Simulation summary

Ge(110):H, reaction Si2H6(g) + H* → Si2H5* + H2(g) (exchange with a surface group; the molecule's Si atom gives one of its own H atoms to the leaving group, and takes the surface's) at a surface Ge atom, surface cell area 1.36 nm²; r²SCAN+rVV10; R(Si-Ge) in the transition-state geometry, new bond: 3.83 Å; R(Si-H) in the transition-state geometry, new bond: 3.00 Å; TS distance between the two H atoms that become bonded: 1.07 Å; TS bond length of the shorter of the two Si–H bonds that are cleaved: 1.56 Å; transition-state interatomic distance of the Si–H bond broken in the reaction, larger of two values: 1.64 Å; d(Ge–H) at the TS (bond cleaved): 1.54 Å
2×1 reconstruction of the clean Ge(001) surface, reaction Si2H6(g) → Si2H5* + H* (dissociative adsorption; Si2H5 goes to the Ge atom and H to the B atom) at the two atoms of one dimer (bare Ge and bare B), surface cell area 2.56 nm²; r²SCAN+rVV10; R(Si-Ge) in the transition-state geometry, new bond: 3.88 Å; R(H-B) in the transition-state geometry, new bond: 1.78 Å; d(Si–H) at the TS (bond cleaved): 1.52 Å; lower bound on the imaginary vibrational wavenumber of the transition state: 179 cm-1
clean, fully strained Si<sub>0.5</sub>Ge<sub>0.5</sub>(001)-2×1, lattice-matched in plane to Si (strain −2.0%), reaction Si2H6(g) → Si2H5* + H* (dissociative adsorption; Si2H5 goes to the Ge atom and H to the Si atom) at the two atoms of one dimer (bare Si and bare Ge), surface cell area 2.36 nm²; r²SCAN+rVV10 (remark: one random arrangement of the alloy); R(Si-Ge) in the transition-state geometry, new bond: 2.86 Å; R(H-Si) in the transition-state geometry, new bond: 1.53 Å; d(Si–H) at the TS (bond cleaved): 2.02 Å; lower bound on the imaginary vibrational wavenumber of the transition state: 148 cm-1